At the r2SCAN-D4//ωB97X-D3(BJ) level, the gas-phase EI fragmentation TeHF + e⁻ → [TeF]⁺ + H + 2e⁻ (remark: not checked against measurements) shows a thermodynamic energy threshold E<sub>thr</sub> at 0 K of 11.69 eV.
At the CCSD(T)//ωB97X-D3(BJ) level, the appearance of O⁺ from gaseous VOCl under electron impact (co-products: VCl + 2 e⁻) (remark: not checked against measurements; a large triples correction) shows a thermodynamic energy threshold E<sub>thr</sub> at 0 K of 20.31 eV.
According to CCSD(T)//ωB97X-D3(BJ), the reaction RhI(CO)<sub>2</sub>(g) + e⁻ → Rh(CO)<sub>2</sub>⁻(g) + I(g) (remark: not checked against measurements) has a thermodynamic energy threshold E<sub>thr</sub> at 0 K of 0.46 eV.
At the r2SCAN-D4//ωB97X-D3(BJ) level, the reaction TaHF<sub>4</sub>(g) + e⁻ → TaHF<sub>3</sub>⁻(g) + F(g) (remark: not checked against measurements) shows a thermodynamic energy threshold E<sub>thr</sub> at 0 K of 5.16 eV.
At the B2GP-PLYP-D3(BJ)//ωB97X-D3(BJ) level, the gas-phase dissociative electron attachment e⁻ + SiCl2(OSiMe3) → SiCl2⁻ + OSiMe3 (remark: not checked against measurements) shows a thermodynamic energy threshold E<sub>thr</sub> at 0 K of 2.85 eV.
At the PBE0-D3(BJ)//ωB97X-D3(BJ) level, the ionizing collision of an electron with a free RhCl molecule yielding Rh + Cl⁺ + 2e (remark: not checked against measurements; a ground state's spin is unsure; an atom's spin-orbit lowering may be too small) shows a thermodynamic energy threshold E<sub>thr</sub> at 0 K of 16.49 eV.
According to B2GP-PLYP-D3(BJ)//ωB97X-D3(BJ), the gas-phase dissociative ionization e⁻ + MoCl2(NMe2) → MoCl2 + NMe2⁺ + 2 e⁻ (remark: not checked against measurements; a ground state's spin is unsure; the ion is taken intact, though it has a lower isomer) has a thermodynamic energy threshold E<sub>thr</sub> at 0 K of 12.36 eV.
At the r2SCAN-D4//ωB97X-D3(BJ) level, gas-phase negative ion formation via e⁻ + FeH<sub>2</sub> → FeH + H⁻ (remark: not checked against measurements) shows a thermodynamic energy threshold E<sub>thr</sub> at 0 K of 1.97 eV.
At the CCSD(T)//ωB97X-D3(BJ) level, the formation of the TaCl<sub>3</sub>⁺/O⁻ ion pair in electron collisions with free TaOCl<sub>3</sub> molecules (remark: not checked against measurements) shows a thermodynamic energy threshold E<sub>thr</sub> at 0 K of 14.37 eV.
According to ωB97M-V//ωB97X-D3(BJ), the gas-phase dissociative ionization e⁻ + GeCl2(NEtMe) → GeCl(NEtMe) + Cl⁺ + 2 e⁻ (remark: not checked against measurements) has a thermodynamic energy threshold E<sub>thr</sub> at 0 K of 14.93 eV.
At the ωB97M-V//ωB97X-D3(BJ) level, the gas-phase ion-pair formation e⁻ + RuHF2 → RuF2⁺ + H⁻ + e⁻ (remark: not checked against measurements) shows a thermodynamic energy threshold E<sub>thr</sub> at 0 K of 11.84 eV.
At the B2GP-PLYP-D3(BJ)//ωB97X-D3(BJ) level, the gas-phase dissociative electron attachment e⁻ + HfCp2Me2 → HfCp2Me + CH3⁻ (remark: not checked against measurements) shows a thermodynamic energy threshold E<sub>thr</sub> at 0 K of 2.96 eV.
At the PBE0-D3(BJ)//ωB97X-D3(BJ) level, the gas-phase dissociative ionization e⁻ + GaCl(OEt) → GaCl⁺ + OEt + 2 e⁻ (remark: not checked against measurements; a structure keeps a stray imaginary mode) shows a thermodynamic energy threshold E<sub>thr</sub> at 0 K of 11.20 eV.
At the PBE0-D3(BJ)//ωB97X-D3(BJ) level, the gas-phase ion-pair formation e⁻ + MoCp2(OMe)2 → MoCp2(OMe)⁺ + OCH3⁻ + e⁻ (remark: not checked against measurements) shows a thermodynamic energy threshold E<sub>thr</sub> at 0 K of 6.32 eV.
According to B2GP-PLYP-D3(BJ)//ωB97X-D3(BJ), the gas-phase dissociative ionization e⁻ + InMe2(SH) → InMe(SH) + CH3⁺ + 2 e⁻ (remark: not checked against measurements) has a thermodynamic energy threshold E<sub>thr</sub> at 0 K of 12.38 eV.
According to ωB97M-V//ωB97X-D3(BJ), the gas-phase dissociative ionization e⁻ + ScCl2(NHMe) → ScCl(NHMe)⁺ + Cl + 2 e⁻ (remark: not checked against measurements) has a thermodynamic energy threshold E<sub>thr</sub> at 0 K of 11.54 eV.
At the B2GP-PLYP-D3(BJ)//ωB97X-D3(BJ) level, the gas-phase dissociative electron attachment e⁻ + Ta(OMe) → Ta⁻ + OCH3 (remark: not checked against measurements; spin-contaminated; an atom's spin-orbit lowering may be too small) shows a thermodynamic energy threshold E<sub>thr</sub> at 0 K of 4.57 eV.
According to B2GP-PLYP-D3(BJ)//ωB97X-D3(BJ), the gas-phase dissociative ionization e⁻ + SiMe2(OSiMe3)2 → CH3Si(O)(CH3)OSi(CH3)3 + SiMe3⁺ + 2 e⁻ (parent molecule: octamethyltrisiloxane) (remark: not checked against measurements) has a thermodynamic energy threshold E<sub>thr</sub> at 0 K of 12.13 eV.
According to PBE0-D3(BJ)//ωB97X-D3(BJ), the gas-phase dissociative electron attachment e⁻ + AlH2(iPr) → AlH(iPr) + H⁻ (remark: not checked against measurements) has a thermodynamic energy threshold E<sub>thr</sub> at 0 K of 2.76 eV.
At the B2GP-PLYP-D3(BJ)//ωB97X-D3(BJ) level, the gas-phase EI fragmentation MoCl<sub>2</sub>(CO)<sub>2</sub> + e⁻ → [MoCl(CO)<sub>2</sub>]⁺ + Cl + 2e⁻ (remark: not checked against measurements; a ground state's spin is unsure) shows a thermodynamic energy threshold E<sub>thr</sub> at 0 K of 11.94 eV.
At the ωB97M-V//ωB97X-D3(BJ) level, the gas-phase ion-pair formation e⁻ + SiI(NMe2) → SiI⁺ + NMe2⁻ + e⁻ (remark: not checked against measurements) shows a thermodynamic energy threshold E<sub>thr</sub> at 0 K of 10.58 eV.
At the ωB97M-V//ωB97X-D3(BJ) level, electron attachment to an isolated IrCl2(OH) molecule with dissociation into neutral IrCl2 and the OH⁻ anion (remark: not checked against measurements; a ground state's spin is unsure) shows a thermodynamic energy threshold E<sub>thr</sub> at 0 K of 0.77 eV.
At the B2GP-PLYP-D3(BJ)//ωB97X-D3(BJ) level, the appearance of H⁺ from gaseous SiHFClBr under electron impact (co-products: SiFClBr + 2 e⁻) (remark: not checked against measurements) shows a thermodynamic energy threshold E<sub>thr</sub> at 0 K of 17.43 eV.
According to PBE0-D3(BJ)//ωB97X-D3(BJ), the gas-phase EI fragmentation SiH<sub>3</sub>Cl + e⁻ → [SiH<sub>2</sub>Cl]⁺ + H + 2e⁻ (remark: not checked against measurements) has a thermodynamic energy threshold E<sub>thr</sub> at 0 K of 11.66 eV.
According to PBE0-D3(BJ)//ωB97X-D3(BJ), the gas-phase ion-pair formation e⁻ + HF → F⁻ + H⁺ + e⁻ (remark: not checked against measurements) has a thermodynamic energy threshold E<sub>thr</sub> at 0 K of 16.04 eV.
At the r2SCAN-D4//ωB97X-D3(BJ) level, the gas-phase ion-pair formation e⁻ + CoMe(CO) → CoMe⁻ + CO⁺ + e⁻ (remark: not checked against measurements; a ground state's spin is unsure) shows a thermodynamic energy threshold E<sub>thr</sub> at 0 K of 15.02 eV.
At the ωB97M-V//ωB97X-D3(BJ) level, the gas-phase ion-pair formation e⁻ + TiF4(NHMe2) → TiF3(NHMe2)⁺ + F⁻ + e⁻ (remark: not checked against measurements) shows a thermodynamic energy threshold E<sub>thr</sub> at 0 K of 8.89 eV.
At the ωB97M-V//ωB97X-D3(BJ) level, the gas-phase dissociative electron attachment e⁻ + WO2(OMe)2 → WO2(OMe) + OCH3⁻ (remark: not checked against measurements) shows a thermodynamic energy threshold E<sub>thr</sub> at 0 K of 3.07 eV.
According to ωB97M-V//ωB97X-D3(BJ), the gas-phase dissociative electron attachment e⁻ + Si(OH)3(OMe) → Si(OH)2(OMe)⁻ + OH (remark: not checked against measurements) has a thermodynamic energy threshold E<sub>thr</sub> at 0 K of 4.44 eV.
According to PBE0-D3(BJ)//ωB97X-D3(BJ), the gas-phase dissociative ionization e⁻ + C2F5CH2OH → CF3CFCH2OH⁺ (rearranged) + F + 2 e⁻ (parent molecule: 2,2,3,3,3-pentafluoro-1-propanol) has a thermodynamic energy threshold E<sub>thr</sub> at 0 K of 13.20 eV.
At the r2SCAN-D4//ωB97X-D3(BJ) level, the gas-phase dissociative electron attachment e⁻ + Ti(CF3)(OMe)3 → Ti(CF3)(OMe)2 + OCH3⁻ (remark: not checked against measurements) shows a thermodynamic energy threshold E<sub>thr</sub> at 0 K of 2.81 eV.
According to CCSD(T)//ωB97X-D3(BJ), the reaction CH<sub>3</sub>I(g) + e⁻ → CH<sub>2</sub>I⁻(g) + H(g) (remark: not checked against measurements) has a thermodynamic energy threshold E<sub>thr</sub> at 0 K of 3.15 eV.